{"formula": "H-occupied O vacancy in amorphous In-Zn oxide with In:Zn = 1:3", "case": "average over sites", "xc": "HISS", "remark": "a learned potential made the glass; not checked against measurements; only 10 of 21 sites gave a value; in r2SCAN it would probably ionise first at some sites", "lowest E_m for one H jump from metal to metal, charge +1 [eV]": 1.53}
{"formula": "an interstitial H2 molecule in amorphous In-Ga-Zn oxide (In:Ga:Zn = 1:1:2)", "case": "mean over sites beside voids", "xc": "DFT (r2SCAN)", "remark": "a learned potential made the glass; not checked against measurements", "minimum ΔE‡ for H2 → M–H + OH in one hop (charge state 0) [eV]": 0.50, "lowest single-hop migration barrier of H2 in charge state 0 [eV]": 0.89}
{"formula": "a-In-Zn-O (In:Zn = 1:5) containing an H_i defect", "case": "average over sites", "xc": "hybrid DFT (HSE06)", "remark": "a learned potential made the glass; not checked against measurements; only 9 of 24 sites gave a value; a larger cell would probably lower r2SCAN's barrier at most sites", "lowest single-hop barrier from metal-bound H to hydroxyl, charge state -1 [eV]": 1.12}
{"formula": "interstitial H in amorphous In-Ga-Zn oxide (In:Ga:Zn = 1:2:1)", "case": "mean over sites", "xc": "hybrid DFT (HSE06)", "remark": "a learned potential made the glass; not checked against measurements; in r2SCAN it would probably ionise first at some sites", "lowest E_m for one H jump from metal to metal, charge -1 [eV]": 0.87}
{"formula": "V_O defect in amorphous Ga-Zn oxide, Ga/Zn = 5/1", "case": "mean over 7 sampled sites, local environment of O: 2 Ga + 1 Zn", "xc": "hybrid DFT (HSE06)", "remark": "a learned potential made the glass; not checked against measurements", "E_a,min (single vacancy hop, q = +2) [eV]": 0.86}
{"formula": "O vacancy occupied by a single H atom in amorphous In-Ga-Zn-O (In:Ga:Zn = 2:3:1)", "case": "mean over 3 sites with 2×In + 2×Ga around each", "xc": "hybrid DFT (HSE06)", "remark": "a learned potential made the glass; not checked against measurements; in r2SCAN it would probably ionise first at some sites", "lowest single-hop barrier from metal-bound H to hydroxyl, charge state +1 [eV]": 1.05}
{"formula": "interstitial H2 in amorphous In-Ga-O (In:Ga = 3:1)", "case": "averaged over sites lining the voids", "xc": "DFT (r2SCAN)", "remark": "a learned potential made the glass; not checked against measurements", "minimum ΔE‡ for H2 → M–H + OH in one hop (charge state 0) [eV]": 0.59, "lowest single-hop migration barrier of H2 in charge state 0 [eV]": 0.79}
{"formula": "V_O defect in amorphous In-Zn oxide, In/Zn = 5/1", "case": "average over sites", "xc": "DD-PBE0", "remark": "a learned potential made the glass; not checked against measurements", "E_a,min (single vacancy hop, q = +2) [eV]": 0.56}